Computed values

Calculations on the recoil ejection of N from the surface of TiN(111), with a full layer of O in the places of the next N (18.31 eV N recoil perpendicular to and away from the surface, site 2.18 Å below the outermost atom, 6 N–Ti surface bonds, cell area 0.93 nm², 0 K, one run) with r2SCAN molecular dynamics yield a m(N) within the atomic spheres at t = 37.29 fs of 1.61 μ_B, a m(N) within the atomic spheres at t = 48.36 fs of 1.84 μ_B, a m(N) within the atomic spheres at t = 57.92 fs of 1.90 μ_B and a m(N) within the atomic spheres at t = 69.2 fs of 1.92 μ_B.